Computed values

Q: What does r²SCAN give for TlAgV₂O₆ in C2/c?
A: The conduction-band density-of-states effective mass is 14 m0, the 300 K effective density of conduction-band states NC is 1.4e+21 cm⁻³, the ΔE to next CB is 0.00 eV, the effective hole mass is 14 m0, the valence band DOS mass is 16 m0 and the effective density of states in the valence band at 300 K is 1.6e+21 cm⁻³.

Task: estimate the r2SCAN+U result for LaCoTcO₆ in P312.
Answer: conduction-band density-of-states effective mass 14 m0, 300 K effective density of conduction-band states NC 1.4e+21 cm⁻³, energy offset of the next same-spin conduction band 0.00 eV, effective hole mass 11 m0, valence band DOS mass 11 m0 and effective density of states in the valence band at 300 K 9.2e+20 cm⁻³